First-principles data

Within r²SCAN+rVV10, a neutral Ac monovacancy (6-fold site) in Ac4CoCl5 (space group C2/m, no. 12) (supercell of 30 atoms) is found to have an average DOS within approximately ±0.4 eV of the Fermi level of 0.382 states/eV per atom. A neutral Al monovacancy (site 1 of 2) in Ti2TaRu6Al3 (space group P-3m1, no. 164) (relative to the pure elements, supercell of 36 atoms) was studied in vdW-DF-cx (remark: doubtful: it includes the strain energy of another functional's geometry), where its formation enthalpy equals 5.36 eV.